compound, symmetry, case, functional, remark, surface formation energy [J/m^2], observed
C49-titanium disilicide (001) surface, -, d_slab = 5.3 Å, DFT-PBE, doubtful: it includes the strain energy of another functional's geometry, 1.68, -
MgZnO2, R-3m, "(11-20) surface, 4.6 Å film", DFT-PBE, -, 1.87, -
rutile-type ZrO2, P42/mnm, "(001) surface, 8.1 Å film", SevenNet-l3i5 (machine-learned potential), -, 1.70, "ZrO2 (monoclinic, P21/c): mean surface energy = 2.9 J/m² (surface enthalpy, hydrated surface, averaged over facets, calorimetry on nanoparticles)"
ScGe (scandium monogermanide), Cmcm, "(001) surface, d_slab = 9.3 Å", DFT-PBEsol, -, 1.38, -
YScInN3 (11-20) surface, P3m1, d_slab = 5.0 Å, DFT-PBEsol, -, 2.36, -
ordered Zr0.5Ti0.5Si (010) surface, Pmc2_1, d_slab = 10.4 Å, optB88-vdW, doubtful: it includes the strain energy of another functional's geometry, 2.39, -
NiAl (nickel monoaluminide), P2_13, "(001) surface, d_slab = 11.6 Å", PW91, -, 1.72, -
ordered Hf0.5Ti0.5O2 (001) surface, P2/c, d_slab = 10.2 Å, DFT-r2SCAN, doubtful: it includes the strain energy of another functional's geometry, 1.33, -
B1 scandium monoantimonide (001) surface, -, d_slab = 5.9 Å, DFT-PBE, -, 0.51, -
CoCu (11-20) surface, P-6m2, d_slab = 3.7 Å, DFT-PBE, doubtful: it includes the strain energy of another functional's geometry, 2.38, -
NiZnAl4 (100) surface, I422, d_slab = 15.1 Å, DFT (LDA), doubtful: it includes the strain energy of another functional's geometry, 1.33, -
PdSe2, Pa-3, "(110) surface, 9.0 Å film", DFT-r2SCAN, doubtful: it includes the strain energy of another functional's geometry, 0.55, -